clean Si(100) (p(2×2), buckled dimers), recoil ejection of Si from the surface, one recoil event of 8.431 eV, momentum normal to the surface and toward the vacuum, outermost Si held to the surface by 3 Si–Si bonds, 1.18 nm² cell at 0 K; r2SCAN molecular dynamics; gain in potential energy (at 7.19 fs) 0.77 eV; gain in potential energy (at 15.01 fs) 2.44 eV; gain in potential energy (at 22.51 fs) 3.86 eV; gain in potential energy (at 33.24 fs) 5.04 eV; gain in potential energy (at 45.96 fs) 5.69 eV; gain in potential energy (at 60.44 fs) 6.04 eV